First-principles data

With B3LYP, we obtain for RuB2-type osmium diboride a single-crystal elastic constant C33 of 722 GPa, a single-crystal elastic constant C44 of 180 GPa and a single-crystal elastic constant C66 of 200 GPa.
Calculations on Ti3SiC2 [P63/mmc] with PET-OMat, Reuss's bound at 300 K, on a structure that the potential relaxed and DFT didn't yield a bulk modulus B0 of 176 GPa. In experiments on it, the bulk modulus is 206 GPa (MAX phase).